| compound | symmetry | method | E_form [eV atom⁻¹] |
|---|---|---|---|
| ordered W₀.₅Mo₀.₅Si₂ | P4/mmm | r²SCAN+rVV10 | -0.41 |